tetragonal Al1 Ba1 In2 Mn1 (P4/mmm, no. 123); PET-OMat-S (machine-learned potential) (remark: doubtful: the cell and its end members may not have kept one structure); excess enthalpy over a mechanical mixture of Pm-3m BaMnAl3 and Pm-3m BaMnIn3 23.13 meV/atom
Ba2Mn2AlIn5 (I4/mmm); GGA-PBEsol (remark: not the ground state); excess enthalpy over a mechanical mixture of Pm-3m BaMnAl3 and Pm-3m BaMnIn3 21.32 meV/atom; polycrystalline Poisson's ratio ν (Hill average) 0.240; longitudinal sound velocity vl (polycrystalline) 3.971 km s⁻¹; polycrystalline shear wave velocity 2.323 km s⁻¹; ΘD (elastic) 261.2 K